Calculated properties

[r²SCAN + T-matrix and Boltzmann transport] 3C-SiC (space group F-43m), Zn on C's site, charge +1, 3 unpaired electrons, no free-carrier scattering, 1e20 defects/cm³ (remark: this method missed its lab check on dopants that give free carriers; the defect's scattering is probably a little low; leaves out scattering by the defect's spin or reorientation; may not be converged in the phonon mesh): reduction in lattice thermal conductivity at room temperature = 58 %, extra thermal resistivity at room temperature = 2.7 m K/kW